{"formula": "Ta2Sn4S10TeSe", "case": "freestanding sheet", "xc": "DFT-PBE", "remark": "doubtful: it includes the strain energy of another functional's geometry", "energy of mixing from TaSn2S5Se and TaSn2S5Te as such sheets [meV/atom]": 0.379}